thermal ALD of CoAl on Al/Co-terminated CoAl(110) from Co(EtCp)2, then Al(CH3)3, then H2, doses: 10 Pa for 2 s then 100 Pa for 10 s then 100 Pa for 10 s, with 5 s purges
functional: a mean-field microkinetic model on RPBE//rev-vdW-DF2 (worse than guessing on published processes)
remark: this model missed its lab check; the model has no sink for the precursor's carbon, so any that stays limits growth; no growth of CoAl, with solid C favoured; that may be false, as this functional puts deposition too far uphill
net growth per cycle (GPC) of Al at 100 °C: 0.00 atoms/nm²
net growth per cycle (GPC) of Co at 100 °C: 0.00 atoms/nm²
net growth per cycle (GPC) of Al at 400 °C: 0.45 atoms/nm²
net growth per cycle (GPC) of Co at 400 °C: 0.00 atoms/nm²

thermal ALD of RuAl on Al-terminated RuAl(100) from RuH2(PF3)4, then AlCl3, then H2, doses: 10 Pa for 2 s then 100 Pa for 10 s then 100 Pa for 10 s, with 5 s purges
functional: a mean-field microkinetic model on optB88-vdW//rev-vdW-DF2 (worse than guessing on published processes)
remark: this model missed its lab check; growth from the precursor alone may be false; no growth of RuAl, with solid RuP2 favoured; that may be false, as this functional puts deposition too far uphill; not yet steady
net growth per cycle (GPC) of Al at 200 °C: 0.00 atoms/nm²
net growth per cycle (GPC) of Ru at 200 °C: 0.0093 atoms/nm²
net growth per cycle (GPC) of Al at 300 °C: -0.036 atoms/nm²
net growth per cycle (GPC) of Ru at 300 °C: 0.024 atoms/nm²
net growth per cycle (GPC) of Al at 400 °C: -0.024 atoms/nm²
net growth per cycle (GPC) of Ru at 400 °C: 0.026 atoms/nm²

thermal ALD of Al3Sc on Al/Sc-terminated Al3Sc(111) from Sc(acac)3, then Al(CH3CH(CH2)CH3)3, doses: 10 Pa for 2 s then 100 Pa for 10 s, with 5 s purges, acac: acetylacetonate
functional: a mean-field microkinetic model on r2SCAN+rVV10//rev-vdW-DF2 (worse than guessing on published processes)
remark: this model missed its lab check; the model has no sink for the precursor's carbon, so any that stays limits growth; the cycles deposit an excess of the co-reactant's metal, with solid C favoured; the co-reactant alone keeps depositing its own metal
net growth per cycle (GPC) of Al at 200 °C: 3.4 atoms/nm²
net growth per cycle (GPC) of Sc at 200 °C: 0.00 atoms/nm²
net growth per cycle (GPC) of Al at 300 °C: 800 atoms/nm²
net growth per cycle (GPC) of Sc at 300 °C: 0.00 atoms/nm²
net growth per cycle (GPC) of Al at 400 °C: 37000 atoms/nm²
net growth per cycle (GPC) of Sc at 400 °C: 0.010 atoms/nm²

thermal ALD of TiAl on Al-terminated γ-TiAl(110) from TiF4, then Al(CH3CH(CH2)CH3)3, doses: 10 Pa for 2 s then 100 Pa for 10 s, with 5 s purges
functional: a mean-field microkinetic model on r2SCAN+rVV10//rev-vdW-DF2 (worse than guessing on published processes)
remark: this model missed its lab check; saturation is unsure, as dense layers rebuild the surface; the slab's lower magnetic state isn't used; no growth of TiAl, with solid TiC favoured; that may be false, as this functional puts deposition too far uphill
net growth per cycle (GPC) of Al at 100 °C: 0.00 atoms/nm²
net growth per cycle (GPC) of Ti at 100 °C: 0.00 atoms/nm²

thermal ALD recipe for RhAl with RhH(PF3)4 dosed before Al(CH3CH(CH2)CH3)3 on (110)-oriented, Al/Rh-terminated RhAl, doses: 10 Pa for 2 s then 100 Pa for 10 s, with 5 s purges
functional: a mean-field microkinetic model on optB88-vdW//rev-vdW-DF2 (worse than guessing on published processes)
remark: this model missed its lab check; growth from the precursor alone may be false; saturation is unsure, as dense layers rebuild the surface; no growth of RhAl, with solid AlP favoured; that may be false, as this functional puts deposition too far uphill; the co-reactant alone keeps depositing its own metal; not yet steady
net growth per cycle (GPC) of Al at 300 °C: 0.059 atoms/nm²
net growth per cycle (GPC) of Rh at 300 °C: 0.0067 atoms/nm²